{"compound": "the fcc Al(111) / L12 Al3Sc(111) junction", "system": "listed from the bottom up, matched at 4:1 surface cells, strained by up to 1.2%, close-packed rows parallel", "method": "r²SCAN", "remark": "an idealized interface", "interlayer separation at the Al/Al₃Sc interface, Al underneath [angstrom]": 2.36, "shortest Al-Al distance (between the lower Al and the upper Al3Sc) [Å]": 2.84, "nearest-neighbour Al–Sc distance from the lower Al to the upper Al₃Sc [angstrom]": 2.95}
{"compound": "the hcp Ru(0001) / Al3-terminated C15 Al2Ca(111) junction", "system": "listed from the bottom up, matched at 4:1 surface cells, strained by up to 2.2%, close-packed rows parallel", "method": "r²SCAN", "remark": "an idealized interface", "interlayer separation at the Ru/Al₂Ca interface, Ru underneath [angstrom]": 1.98, "nearest-neighbour Ru–Al distance from the lower Ru to the upper Al₂Ca [angstrom]": 2.55, "nearest-neighbour Ru–Ca distance from the lower Ru to the upper Al₂Ca [angstrom]": 3.83}
{"compound": "structure with 7 atomic layers of bcc tantalum (110) sandwiched between fcc copper (111) leads", "system": "bottom-to-top order, 14:10:14 commensurate interface supercell (surface cells per layer), max. strain 2.1%, layer-to-layer twist of close-packed rows 9°, then 9°, top and bottom electrodes aligned", "method": "r²SCAN", "remark": "an idealized interface", "layer spacing where the tantalum meets the upper copper [angstrom]": 2.32, "shortest Ta–Cu bond length at the upper Ta/Cu interface [angstrom]": 2.53}
{"compound": "the Al-terminated θ-CuAl2(110) / one sheet of h-BN / Al-terminated θ-CuAl2(110) junction", "system": "listed from the bottom up, matched at 1:4:1 surface cells, strained by up to 2.2%, each crystal's close-packed rows turned from the last one's by 28° then 28°, taking the sheet's zigzag rows", "method": "r2SCAN+rVV10", "remark": "an idealized interface", "interlayer spacing (between the lower CuAl2 and the h-BN) [Å]": 3.10, "shortest Al-B distance (between the lower CuAl2 and the h-BN) [Å]": 3.40, "shortest Al-N distance (between the lower CuAl2 and the h-BN) [Å]": 3.04, "shortest Cu-B distance (between the lower CuAl2 and the h-BN) [Å]": 3.80, "shortest Cu-N distance (between the lower CuAl2 and the h-BN) [Å]": 3.55}
{"compound": "MnP-type NiSi(010) / 4 atomic planes of bcc Mo(110) / MnP-type NiSi(010) junction", "system": "stack listed bottom to top, 3:13:3 surface unit cells, maximum strain 3.3%, twist between close-packed rows of successive crystals 1° then 1°", "method": "r²SCAN", "remark": "an idealized interface; a lower structure may exist", "interlayer spacing (between the Mo and the upper NiSi) [Å]": 2.16, "min. interfacial d(Mo-Si) (Mo layer to top NiSi) [angstrom]": 2.47, "min. interfacial d(Mo-Ni) (Mo layer to top NiSi) [angstrom]": 2.45}
{"compound": "fcc Cu(111) / Al3-terminated C15 Al2Ca(111) junction", "system": "stack given from the bottom upwards, 19:4 matched surface cells, coherency strain up to 1.2%, azimuthal misorientation 23° between successive crystals' close-packed rows", "method": "r²SCAN", "remark": "an idealized interface; a layer is distorted or partly rebuilt", "interlayer separation at the Cu/Al₂Ca interface, Cu underneath [angstrom]": 1.68, "nearest-neighbour Cu–Al distance from the lower Cu to the upper Al₂Ca [angstrom]": 2.33, "nearest-neighbour Cu–Ca distance from the lower Cu to the upper Al₂Ca [angstrom]": 3.35}
{"compound": "fcc Cu(111) / Mo-terminated W5Si3-type Mo5Si3(110) junction", "system": "stacking listed from the bottom, 12:2 coincidence supercell, up to 1.9% strain, close-packed rows aligned", "method": "r²SCAN", "remark": "an idealized interface", "interlayer separation at the Cu/Mo₅Si₃ interface, Cu underneath [angstrom]": 1.73, "nearest-neighbour Cu–Si distance from the lower Cu to the upper Mo₅Si₃ [angstrom]": 2.32, "nearest-neighbour Cu–Mo distance from the lower Cu to the upper Mo₅Si₃ [angstrom]": 2.52}
{"compound": "structure with 4 atomic layers of bcc tungsten (110) sandwiched between fcc copper (111) leads", "system": "written from the bottom layer up, lattice-matched with 9:7:9 surface cells, strains up to 1.7%, close-packed rows misoriented by 7° at the lower interface and 7° at the upper, upper lead a twin of the lower", "method": "r²SCAN", "remark": "an idealized interface", "interlayer spacing at the bottom Cu/W interface [angstrom]": 2.24, "minimum interatomic distance d_min(Cu–W) across the Cu(bottom)/W interface [angstrom]": 2.61}
{"compound": "the L12 Al3Sc(111) / MnP-type NiSi(010) junction", "system": "listed from the bottom up, strained by up to 1.9%, each crystal's close-packed rows turned from the last one's by 14°", "method": "r²SCAN", "remark": "an idealized interface", "interlayer spacing (between the lower Al3Sc and the upper NiSi) [Å]": 2.08, "shortest Al(lower Al₃Sc)–Si(upper NiSi) interatomic distance [angstrom]": 2.48, "shortest Al(lower Al₃Sc)–Ni(upper NiSi) interatomic distance [angstrom]": 2.43, "shortest Sc(lower Al₃Sc)–Si(upper NiSi) interatomic distance [angstrom]": 2.60, "shortest Sc(lower Al₃Sc)–Ni(upper NiSi) interatomic distance [angstrom]": 2.71}
{"compound": "C40 VSi2(0001) / 4 atomic planes of hcp Ru(0001) / C40 VSi2(0001) junction", "system": "layers bottom-up, 1:3:1 surface cells, max. strain 2.2%, close-packed directions parallel", "method": "r²SCAN", "remark": "an idealized interface", "interlayer spacing (between the Ru and the upper VSi2) [Å]": 2.10, "min. interfacial d(Ru-Si) (Ru layer to top VSi₂) [angstrom]": 2.34, "min. interfacial d(Ru-V) (Ru layer to top VSi₂) [angstrom]": 2.60}
{"compound": "CsCl-type NiAl(110) / C11b WSi2(110) junction", "system": "stack given from the bottom upwards, 8:5 matched surface cells, coherency strain up to 1.6%, azimuthal misorientation 24° between successive crystals' close-packed rows", "method": "r²SCAN", "remark": "an idealized interface", "interlayer spacing (between the lower NiAl and the upper WSi2) [Å]": 2.20, "shortest Al(lower NiAl)–Si(upper WSi₂) interatomic distance [angstrom]": 2.67, "shortest Al(lower NiAl)–W(upper WSi₂) interatomic distance [angstrom]": 2.56, "shortest Ni(lower NiAl)–Si(upper WSi₂) interatomic distance [angstrom]": 2.26, "shortest Ni(lower NiAl)–W(upper WSi₂) interatomic distance [angstrom]": 2.96}
{"compound": "bcc Mo(110) / 9 atomic planes of O-terminated monoclinic MoO2(010) / hcp Ru(0001) junction", "system": "stack listed bottom to top, 23:6:27 surface unit cells, maximum strain 4%, twist between close-packed rows of successive crystals 5° then 24°", "method": "r²SCAN", "remark": "an idealized interface; a layer is distorted or partly rebuilt; a lower structure may exist", "interlayer distance from the underlying Mo to the MoO₂ [angstrom]": 1.51, "shortest Mo-O contact at the bottom MoO₂-on-Mo interface [angstrom]": 1.99, "shortest Mo-Mo distance (between the lower Mo and the MoO2) [Å]": 2.56}
{"compound": "bcc Mo(110) / one sheet of graphene / CsCl-type NiAl(110) junction", "system": "layers listed bottom up, coincidence at 19:26:12 surface cells, strain ≤ 2.5%, successive twists 5° then 8° between close-packed directions, zigzag direction for the 2D sheet", "method": "r2SCAN+rVV10", "remark": "an idealized interface", "interlayer spacing (between the lower Mo and the graphene) [Å]": 2.28, "shortest Mo-C distance (between the lower Mo and the graphene) [Å]": 2.24}
{"compound": "RuSi(110) (CsCl-type) / TaN(111) (rock-salt, 7 atomic layers, Ta-terminated) / RuSi(110) (CsCl-type) stack", "system": "stack listed bottom to top, 8:11:8 surface unit cells, maximum strain 3.6%, twist between close-packed rows of successive crystals 8° then 8°", "method": "r²SCAN", "remark": "an idealized interface", "interface distance d_int between TaN and the top RuSi [angstrom]": 2.29, "d_min(N-Si) between the TaN and the top RuSi [angstrom]": 3.44, "d_min(N-Ru) between the TaN and the top RuSi [angstrom]": 3.64, "d_min(Ta-Si) between the TaN and the top RuSi [angstrom]": 2.46, "d_min(Ta-Ru) between the TaN and the top RuSi [angstrom]": 2.51}
{"compound": "fcc Ir(111)/rocksalt TiC(001)/fcc Ir(111) heterostructure with a TiC thickness of 4 atomic planes", "system": "written from the bottom layer up, lattice-matched with 16:11:16 surface cells, strains up to 1.3%, close-packed rows misoriented by 4° at the lower interface and 4° at the upper, upper lead a twin of the lower", "method": "r²SCAN", "remark": "an idealized interface; a lower structure may exist", "interlayer distance from the underlying Ir to the TiC [angstrom]": 1.99, "shortest Ir-C contact at the bottom TiC-on-Ir interface [angstrom]": 1.98, "shortest Ir-Ti contact at the bottom TiC-on-Ir interface [angstrom]": 2.48}
{"compound": "CsCl-type RuAl(110) / 4 atomic planes of hcp Ru(0001) / CsCl-type RuAl(110) junction", "system": "layers bottom-up, 5:10:5 surface cells, max. strain 3.2%, close-packed directions parallel", "method": "r²SCAN", "remark": "an idealized interface", "interlayer spacing (between the Ru and the upper RuAl) [Å]": 2.23, "min. interfacial d(Ru-Al) (Ru layer to top RuAl) [angstrom]": 2.61, "shortest Ru-Ru distance (between the Ru and the upper RuAl) [Å]": 2.54}
{"compound": "the bcc Mo(110) / FeB-type TiSi(010) junction", "system": "listed from the bottom up, matched at 14:3 surface cells, strained by up to 1.6%, each crystal's close-packed rows turned from the last one's by 1°", "method": "r²SCAN", "remark": "an idealized interface; a lower structure may exist", "interlayer separation at the Mo/TiSi interface, Mo underneath [angstrom]": 2.19, "nearest-neighbour Mo–Si distance from the lower Mo to the upper TiSi [angstrom]": 2.44, "nearest-neighbour Mo–Ti distance from the lower Mo to the upper TiSi [angstrom]": 2.54}
{"compound": "RhAl(110) (CsCl-type) / TiN(111) (rock-salt, 7 atomic layers, Ti-terminated) / RhAl(110) (CsCl-type) stack", "system": "stack listed bottom to top, 6:10:6 surface unit cells, maximum strain 1.7%, twist between close-packed rows of successive crystals 19° then 19°", "method": "r²SCAN", "remark": "an idealized interface", "interface distance d_int between TiN and the top RhAl [angstrom]": 2.37, "d_min(N-Al) between the TiN and the top RhAl [angstrom]": 3.56, "d_min(N-Rh) between the TiN and the top RhAl [angstrom]": 3.54, "d_min(Ti-Al) between the TiN and the top RhAl [angstrom]": 2.65, "d_min(Ti-Rh) between the TiN and the top RhAl [angstrom]": 2.46}
{"compound": "hcp Ru(0001) / B32 LiAl(110) junction", "system": "stack given from the bottom upwards, 14:3 matched surface cells, coherency strain up to 2.2%, azimuthal misorientation 4° between successive crystals' close-packed rows", "method": "r²SCAN", "remark": "an idealized interface; a lower structure may exist", "interlayer separation at the Ru/LiAl interface, Ru underneath [angstrom]": 2.14, "nearest-neighbour Ru–Li distance from the lower Ru to the upper LiAl [angstrom]": 2.61, "nearest-neighbour Ru–Al distance from the lower Ru to the upper LiAl [angstrom]": 2.52}
{"compound": "bcc Mo(110) / 4 atomic planes of hcp Ti(0001) / fcc Cu(111) junction", "system": "stack listed bottom to top, 10:9:12 surface unit cells, maximum strain 1.9%, twist between close-packed rows of successive crystals 0° then 29°", "method": "r²SCAN", "remark": "an idealized interface", "interlayer spacing at the bottom Mo/Ti interface [angstrom]": 2.29, "minimum interatomic distance d_min(Mo–Ti) across the Mo(bottom)/Ti interface [angstrom]": 2.66}
{"compound": "all-(111) fcc Rh/rock-salt TiN/fcc Rh junction with 7 atomic planes of N-terminated TiN", "system": "written from the bottom layer up, lattice-matched with 9:7:9 surface cells, strains up to 1.2%, close-packed rows misoriented by 19° at the lower interface and 19° at the upper, upper lead a twin of the lower", "method": "r²SCAN", "remark": "an idealized interface", "TiN/upper Rh interfacial interlayer spacing [angstrom]": 1.88, "minimum N–Rh separation across the TiN/upper Rh interface [angstrom]": 1.98, "minimum Ti–Rh separation across the TiN/upper Rh interface [angstrom]": 2.92}
{"compound": "the bcc Mo(001) / hcp Ru(10-10) junction", "system": "listed from the bottom up, matched at 7:6 surface cells, strained by up to 1.5%, each crystal's close-packed rows turned from the last one's by 11°", "method": "r²SCAN", "remark": "an idealized interface; a lower structure may exist", "interlayer distance between the lower Mo and the upper Ru [angstrom]": 0.20, "minimum Mo-Ru distance between the bottom Mo layer and the top Ru layer [angstrom]": 2.26}
{"compound": "(0001)/(111)-oriented Ti(hcp)/Rh(fcc) interface", "system": "stack given from the bottom upwards, 13:16 matched surface cells, coherency strain up to 0.8%, azimuthal misorientation 14° between successive crystals' close-packed rows", "method": "r²SCAN", "remark": "an idealized interface", "interlayer distance between the lower Ti and the upper Rh [angstrom]": 2.10, "minimum Ti-Rh distance between the bottom Ti layer and the top Rh layer [angstrom]": 2.29}
{"compound": "the fcc Cu(111) / 4 atomic planes of rock-salt TiC(001) / fcc Cu(111) junction", "system": "listed from the bottom up, matched at 5:3:5 surface cells, strained by up to 1.8%, each crystal's close-packed rows turned from the last one's by 14° then 14°, the two leads aligned", "method": "r²SCAN", "remark": "an idealized interface", "TiC/upper Cu interfacial interlayer spacing [angstrom]": 1.96, "minimum C–Cu separation across the TiC/upper Cu interface [angstrom]": 1.93, "minimum Ti–Cu separation across the TiC/upper Cu interface [angstrom]": 2.74}
{"compound": "Al-terminated θ-CuAl2(110) / 6 atomic planes of rock-salt TiN(001) / Al-terminated θ-CuAl2(110) junction", "system": "stack listed bottom to top, 5:12:5 surface unit cells, maximum strain 2.8%, twist between close-packed rows of successive crystals 16° then 16°", "method": "r²SCAN", "remark": "an idealized interface; a lower structure may exist", "layer spacing where the lower CuAl₂ slab meets TiN [angstrom]": 2.19, "d_min(Al-N) between the bottom CuAl₂ and the TiN [angstrom]": 1.86, "d_min(Al-Ti) between the bottom CuAl₂ and the TiN [angstrom]": 2.73, "d_min(Cu-N) between the bottom CuAl₂ and the TiN [angstrom]": 1.95, "d_min(Cu-Ti) between the bottom CuAl₂ and the TiN [angstrom]": 2.67}
{"compound": "the bcc Mo(110) / one sheet of 2H-MoS2 / bcc Mo(110) junction", "system": "listed from the bottom up, matched at 6:5:6 surface cells, strained by up to 1.5%, each crystal's close-packed rows turned from the last one's by 19° then 19°, taking the sheet's zigzag rows", "method": "r2SCAN+rVV10", "remark": "an idealized interface", "interlayer spacing (between the lower Mo and the 2H-MoS2) [Å]": 2.19, "shortest Mo-S distance (between the lower Mo and the 2H-MoS2) [Å]": 2.43, "shortest Mo-Mo distance (between the lower Mo and the 2H-MoS2) [Å]": 3.63}
{"compound": "fcc Rh(111) / 4 atomic planes of CsCl-type RuAl(110) / fcc Rh(111) junction", "system": "bottom to top, 10:5:10 surface-cell matching, strain up to 3.2%, close-packed rows parallel, leads aligned", "method": "r²SCAN", "remark": "an idealized interface", "interlayer distance from the underlying Rh to the RuAl [angstrom]": 2.19, "shortest Rh-Al contact at the bottom RuAl-on-Rh interface [angstrom]": 2.54, "shortest Rh-Ru contact at the bottom RuAl-on-Rh interface [angstrom]": 2.55}
{"compound": "Ir2Si-terminated MnP-type IrSi(101) / 4 atomic planes of hcp Ru(0001) / Ir2Si-terminated MnP-type IrSi(101) junction", "system": "bottom to top, 3:12:3 surface-cell matching, strain up to 2.8%, close-packed rows parallel, leads aligned", "method": "r²SCAN", "remark": "an idealized interface; a lower structure may exist", "interlayer spacing (between the lower IrSi and the Ru) [Å]": 2.21, "closest Si–Ru contact between the ruthenium layer and the IrSi below it [angstrom]": 2.35, "closest Ir–Ru contact between the ruthenium layer and the IrSi below it [angstrom]": 2.54}
{"compound": "fcc Rh(111)/rocksalt HfN(001)/fcc Rh(111) heterostructure with a HfN thickness of 4 atomic planes", "system": "written from the bottom layer up, lattice-matched with 5:3:5 surface cells, strains up to 1.9%, close-packed rows misoriented by 14° at the lower interface and 14° at the upper, upper lead a twin of the lower", "method": "r²SCAN", "remark": "an idealized interface", "HfN/upper Rh interfacial interlayer spacing [angstrom]": 2.59, "minimum N–Rh separation across the HfN/upper Rh interface [angstrom]": 3.09, "minimum Hf–Rh separation across the HfN/upper Rh interface [angstrom]": 2.58}
{"compound": "the bcc Mo(110) / 7 atomic planes of hcp Ti(0001) / bcc Mo(110) junction", "system": "listed from the bottom up, matched at 15:14:15 surface cells, strained by up to 0.9%, close-packed rows parallel", "method": "r²SCAN", "remark": "an idealized interface", "layer spacing where the titanium meets the upper molybdenum [angstrom]": 2.27, "shortest Ti–Mo bond length at the upper Ti/Mo interface [angstrom]": 2.65}
{"compound": "the fcc Ir(111) / 1 atomic plane of hcp Ti(0001) / fcc Ir(111) junction", "system": "listed from the bottom up, matched at 16:13:16 surface cells, strained by up to 1.8%, each crystal's close-packed rows turned from the last one's by 14° then 14°, the two leads twinned", "method": "r²SCAN", "remark": "an idealized interface; a layer is distorted or partly rebuilt", "interlayer spacing at the bottom Ir/Ti interface [angstrom]": 2.12, "minimum interatomic distance d_min(Ir–Ti) across the Ir(bottom)/Ti interface [angstrom]": 2.42}
{"compound": "all-(111) fcc Cu/rock-salt TiN/fcc Cu junction with 3 atomic planes of N-terminated TiN", "system": "bottom-to-top order, 13:9:13 commensurate interface supercell (surface cells per layer), max. strain 1%, layer-to-layer twist of close-packed rows 14°, then 14°, top and bottom electrodes aligned", "method": "r²SCAN", "remark": "an idealized interface", "TiN/upper Cu interfacial interlayer spacing [angstrom]": 1.60, "minimum N–Cu separation across the TiN/upper Cu interface [angstrom]": 1.86, "minimum Ti–Cu separation across the TiN/upper Cu interface [angstrom]": 2.72}